DFT results

| crystal | space group | theory | theoretical bandgap energy [eV] |
|---|---|---|---|
| cubic ScPb2TaO6 | Fm-3m, #225 | RPBE | 2.75 |